Simulation summary

With DFT (r2SCAN), we obtain for BaGaF5 in P212121 an energy above hull of 0.0 meV/atom, a cohesive energy of 4.85 eV/atom and a density of 5.14 g/cm³.
With HSE06+SOC, we obtain for holes in Ca$_{3}$P$_{4}$ in Fdd2, No. 43 a Seebeck coefficient at 600 K (doping 1e+18 per cm³) of 722 μV/K, a Seebeck coefficient at 600 K (doping 1e+19 per cm³) of 524 μV/K, a Seebeck coefficient at 600 K (doping 1e+20 per cm³) of 326 μV/K and a Seebeck coefficient at 600 K (doping 1e+21 per cm³) of 132 μV/K.